Simulation summary

| crystal | space group | theory | result |
|---|---|---|---|
| Na5BiP4O14 | P-1, #2 | r²SCAN | n(O 2p) per atom summed over filled states 5.1; oxygen 2p band centre (filled states only, valence band top at zero) -2.59 eV |
| MgIn12Bi6 | R-3m | r2SCAN+rVV10 | n(In 5s) per atom summed over filled states 1.3; centre of gravity of the occupied In 5s states with respect to the Fermi energy -4.71 eV; n(In 5p) per atom summed over filled states 1.7; n(Bi 6s) per atom summed over filled states 1.8; centre of gravity of the occupied Bi 6s states with respect to the Fermi energy -10.68 eV; n(Bi 6p) per atom summed over filled states 3.2 |
| CdCu2Cl4 | P-42m, #111 | r²SCAN | n(Cu 3d) per atom summed over filled states 9.9; copper 3d band centre (filled states only, valence band top at zero) -0.76 eV; n(Cd 4d) per atom summed over filled states 10; cadmium 4d band centre (filled states only, valence band top at zero) -9.26 eV; n(Cl 3p) per atom summed over filled states 5.6; chlorine 3p band centre (filled states only, valence band top at zero) -4.61 eV |
| FeZr5Sb2 | I4/mcm, #140 | r²SCAN | n(Zr 4d) per atom summed over filled states 3.2; centre of gravity of the occupied Zr 4d states with respect to the Fermi energy -1.67 eV; n(Fe 3d) per atom summed over filled states 6.6; centre of gravity of the occupied Fe 3d states with respect to the Fermi energy -2.72 eV; n(Sb 5s) per atom summed over filled states 1.5; centre of gravity of the occupied Sb 5s states with respect to the Fermi energy -10.22 eV |
| C6H6BrCdNO3 | P-1, #2 | r2SCAN+rVV10 | n(N 2p) per atom summed over filled states 3.7; nitrogen 2p band centre (filled states only, valence band top at zero) -4.06 eV; n(H 1s) per atom summed over filled states 0.6; hydrogen 1s band centre (filled states only, valence band top at zero) -5.79 eV; n(Cd 4d) per atom summed over filled states 10; cadmium 4d band centre (filled states only, valence band top at zero) -6.25 eV |
| Sn4PtRh3Sr2 | P-4m2, #115 | r²SCAN | n(Sn 5p) per atom summed over filled states 2.8; centre of gravity of the occupied Sn 5p states with respect to the Fermi energy -3.10 eV |
| CuGdSi2 | Cmcm, #63 | r²SCAN | n(Si 3p) per atom summed over filled states 3.0; centre of gravity of the occupied Si 3p states with respect to the Fermi energy -4.15 eV |
| Mg2ScGe | P4/mmm, #123 | r²SCAN | n(Sc 3d) per atom summed over filled states 2.2; centre of gravity of the occupied Sc 3d states with respect to the Fermi energy -1.80 eV; n(Ge 4s) per atom summed over filled states 1.6; centre of gravity of the occupied Ge 4s states with respect to the Fermi energy -8.87 eV; n(Ge 4p) per atom summed over filled states 3.9; centre of gravity of the occupied Ge 4p states with respect to the Fermi energy -2.92 eV |
| SnPb2Cl8 | C2/m, #12 | r2SCAN+rVV10 | n(Cl 3p) per atom summed over filled states 5.4; chlorine 3p band centre (filled states only, valence band top at zero) -1.49 eV |
| IrRu3La2 | R-3m, #166 | r²SCAN | n(Ir 5d) per atom summed over filled states 7.9; centre of gravity of the occupied Ir 5d states with respect to the Fermi energy -2.51 eV |
| ZnAgBaGe2 | I-4m2, #119 | r²SCAN | n(Ge 4s) per atom summed over filled states 1.6; centre of gravity of the occupied Ge 4s states with respect to the Fermi energy -8.43 eV; n(Ge 4p) per atom summed over filled states 3.6; centre of gravity of the occupied Ge 4p states with respect to the Fermi energy -2.56 eV |
| ZnLa2Si | Fm-3m, #225 | r²SCAN | n(La 5d) per atom summed over filled states 2.4; centre of gravity of the occupied La 5d states with respect to the Fermi energy -2.00 eV; n(La 4f) per atom summed over filled states 0.2; centre of gravity of the occupied La 4f states with respect to the Fermi energy -1.24 eV; n(Zn 3d) per atom summed over filled states 9.9; centre of gravity of the occupied Zn 3d states with respect to the Fermi energy -7.48 eV |
| PbBaGeO4 | P2_12_12_1, #19 | r²SCAN | n(Ge 4s) per atom summed over filled states 0.5; germanium 4s band centre (filled states only, valence band top at zero) -6.33 eV; n(Ge 4p) per atom summed over filled states 1.0; germanium 4p band centre (filled states only, valence band top at zero) -3.42 eV; n(O 2p) per atom summed over filled states 5.1; oxygen 2p band centre (filled states only, valence band top at zero) -1.84 eV |
| OsCs2Cl6 | Fm-3m, #225 | r2SCAN+rVV10 | n(Cs 5p) per atom summed over filled states 6.0; cesium 5p band centre (filled states only, valence band top at zero) -7.42 eV; n(Os 5d) per atom summed over filled states 6.0; osmium 5d band centre (filled states only, valence band top at zero) -3.54 eV; n(Cl 3p) per atom summed over filled states 5.5; chlorine 3p band centre (filled states only, valence band top at zero) -3.23 eV |
| ZrHf2O | Pnna, #52 | r²SCAN | n(Hf 5d) per atom summed over filled states 2.8; centre of gravity of the occupied Hf 5d states with respect to the Fermi energy -1.89 eV; n(Zr 4d) per atom summed over filled states 2.9; centre of gravity of the occupied Zr 4d states with respect to the Fermi energy -1.76 eV; n(O 2p) per atom summed over filled states 4.8; centre of gravity of the occupied O 2p states with respect to the Fermi energy -7.38 eV |
| PdZrSb | Pnma, #62 | r²SCAN | n(Sb 5p) per atom summed over filled states 3.6; centre of gravity of the occupied Sb 5p states with respect to the Fermi energy -4.23 eV |